Within PBEsol on r2SCAN+rVV10 geometries, an interstitial proton attached to O at the 180° domain wall lying in the (100) plane of the polar o-phase (Pca2₁) of HfO<sub>2</sub> (with the tetragonal pattern reversed and the polar layers in register, charge +1, defect at (0.25, 0.25, 0.25) of the non-polar parent's cell, 4-fold O site, one defect per 51 Å² of wall, wall moving with oxygen crossing the cation plane) (remark: not checked against measurements) is found to have an E<sub>b</sub> of the pristine domain wall (same wall area) of 0.103 eV.
W on the Ti site at the 180° ferroelectric domain wall on the (100) plane in tetragonal PbTiO<sub>3</sub> (SrTiO<sub>3</sub>-clamped a and b axes, net charge +2 on the defect, crystal coordinates (0.5, 0.5, 0.5) in the non-polar parent cell, defect density on the wall 1 per 65 Å², wall moving as a whole flat front) was studied in PBEsol on r2SCAN+rVV10 geometries (remark: not checked against measurements), where its E<sub>b</sub> of the pristine domain wall (same wall area) equals 0.317 eV.
Y in place of Hf at the 180° domain wall on (100) in polar orthorhombic (Pca21) HfO2 (with the tetragonal pattern reversed and the polar layers in register, charge -1, defect at (0, 0, 0) of the non-polar parent's cell, one defect per 51 Å² of wall, wall moving with oxygen crossing the cation plane) was studied in r2SCAN on r2SCAN+rVV10 geometries (remark: not checked against measurements), where its E<sub>b</sub> of the pristine domain wall (same wall area) equals 0.090 eV.
a proton bound to O at the 180° domain wall on (100) in tetragonal BaTiO3 (with a and b clamped to SrTiO3, charge +1, defect at (0, 0.5, 0.5) of the non-polar parent's cell, one defect per 65 Å² of wall, wall moving held flat) was studied in r2SCAN+rVV10 (remark: not checked against measurements), where its E<sub>b</sub> of the pristine domain wall (same wall area) equals 0.296 eV.
Within r2SCAN+rVV10, a proton bound to O at the head-to-tail 90° domain wall on (101) in tetragonal PbTiO3 (charge +1, defect at (0.5, 0, 0.5) of the non-polar parent's cell, one defect per 89 Å² of wall) (remark: not checked against measurements; a lower bound) is found to have an E<sub>b</sub> of the pristine domain wall (same wall area) of 0.043 eV.
Within HSE06 on r2SCAN+rVV10 geometries, wurtzite GaN with Sc on an Ga site and O on an N site, paired, at the 180° domain wall on (21-30) (IDB* wall with one kink per 2.5 unit cells, moving by kink propagation, q = +1, defect sites (0.333, 0.667, 0) and (-0.333, 0.333, 0) in the non-polar parent cell, wall area per defect 87 Å²) (remark: not checked against measurements) is found to have an E<sub>b</sub> of the pristine domain wall (same wall area) of 1.137 eV.
Within LDA on r2SCAN+rVV10 geometries, Ta on the Ti site at the 180° ferroelectric domain wall on the (100) plane in tetragonal PbTiO<sub>3</sub> (SrTiO<sub>3</sub>-clamped a and b axes, net charge +1 on the defect, crystal coordinates (0.5, 0.5, 0.5) in the non-polar parent cell, defect density on the wall 1 per 65 Å², wall moving as a whole flat front) (remark: not checked against measurements; may not be converged with the cell's length) is found to have an E<sub>b</sub> of the pristine domain wall (same wall area) of 0.360 eV.
Within PBEsol on r2SCAN+rVV10 geometries, wurtzite AlN with O replacing N at the 180° domain wall on (21-30) (wall: IDB*, kink spacing: 2½ cells, step: motion of these kinks, biaxial strain normal to polar axis: +2%, defect charge: +1, wall area per defect: 82 Å²) (remark: not checked against measurements) is found to have an E<sub>b</sub> of the pristine domain wall (same wall area) of 0.752 eV.
Within r2SCAN+rVV10, Al in place of Hf at the head-to-tail 90° domain wall on (011) in polar orthorhombic (Pca21) HfO2 (a twin that exchanges b and c, by the operation (a,c,b), charge -1, defect at (0.5, 0.5, 0) of the non-polar parent's cell, one defect per 74 Å² of wall, wall moving with oxygen staying in its cation tetrahedron) (remark: not checked against measurements) is found to have an E<sub>b</sub> of the pristine domain wall (same wall area) of 0.069 eV.
Within LDA on r2SCAN+rVV10 geometries, a dopant–vacancy pair (Fe on Ti, vacancy on O) at the 180° domain wall parallel to (100) in tetragonal PbTiO<sub>3</sub> (coherently strained to SrTiO<sub>3</sub> in the ab plane, complex in the +1 charge state occupying (0.5, 0.5, 0.5) and (0.5, 0.5, 0) of the nonpolar parent structure, one every 65 Å² of wall, wall moves with no bowing or kinks allowed) (remark: not checked against measurements; may not be converged with the cell's length) is found to have an E<sub>b</sub> of the pristine domain wall (same wall area) of 0.360 eV.
W in place of Hf at the 180° domain wall on (010) in polar orthorhombic (Pca21) HfO2 (with the tetragonal pattern reversed and the polar layers in register, which is locally Pbca, charge +2, defect at (0, 0, 0) of the non-polar parent's cell, one defect per 106 Å² of wall, wall moving with oxygen crossing the cation plane) was studied in r2SCAN+rVV10 (remark: not checked against measurements), where its E<sub>b</sub> of the pristine domain wall (same wall area) equals 1.570 eV.
a 180° domain wall on (11-20) in wurtzite-type AlN containing a N vacancy (a-plane (armchair) inversion domain boundary, q = +1, one defect in every 107 Å² of boundary, no bowing during motion) was studied in r2SCAN+rVV10 (remark: not checked against measurements), where its E<sub>b</sub> of the pristine domain wall (same wall area) equals 2.042 eV.
Si dopant on the Hf site at the 180° (010) domain wall in orthorhombic Pca2_1 Hf<sub>0.5</sub>Zr<sub>0.5</sub>O<sub>2</sub> (with the tetragonal pattern kept and the polar layers in register, cations ordered in planes that alternate along c, at -2% biaxial strain across the polar axis, charge 0, defect at (0, 0, 0) of the non-polar parent's cell, one defect per 53 Å² of wall, wall moving with oxygen staying in its cation tetrahedron) was studied in PBEsol on r2SCAN+rVV10 geometries (remark: not checked against measurements), where its E<sub>b</sub> of the pristine domain wall (same wall area) equals 0.130 eV.
Sc dopant on the Hf site at the 180° (010) domain wall in orthorhombic Pca2_1 Hf<sub>0.5</sub>Zr<sub>0.5</sub>O<sub>2</sub> (sign change of the tetragonal order parameter at a locally Pbca wall, polar sheets in register, layer-by-layer cation order along c, charge -1 defect at (x, y, z) = (0, 0, 0) of the nonpolar parent cell, one every 53 Å² of wall, O crosses the metal plane during wall migration) was studied in PBEsol on r2SCAN+rVV10 geometries (remark: not checked against measurements), where its E<sub>b</sub> of the pristine domain wall (same wall area) equals 0.729 eV.
a vacancy of O at the 180° domain wall on (010) in polar orthorhombic (Pca21) HfO2 (with the tetragonal pattern reversed and the polar layers in register, which is locally Pbca, charge +2, defect at (0.25, 0.75, 0.25) of the non-polar parent's cell, 3-fold O site, one defect per 53 Å² of wall, wall moving with oxygen crossing the cation plane) was studied in PBEsol on r2SCAN+rVV10 geometries (remark: not checked against measurements), where its E<sub>b</sub> of the pristine domain wall (same wall area) equals 0.806 eV.
(La_Hf, V_O) defect pair at the 180° domain wall parallel to (010) in the polar orthorhombic Pca2₁ phase of Hf<sub>0.5</sub>Zr<sub>0.5</sub>O<sub>2</sub> (tetragonal pattern maintained, in-register polar layers, cation planes alternating along the c axis, defect charge +1, sites (0, 0, 0) and (-0.25, -0.25, 0.25) in nonpolar parent coordinates, O site with CN = 3, DW area per defect 53 Å², DW motion keeping each O in its cation tetrahedron) was studied in r2SCAN on r2SCAN+rVV10 geometries (remark: not checked against measurements), where its E<sub>b</sub> of the pristine domain wall (same wall area) equals 0.158 eV.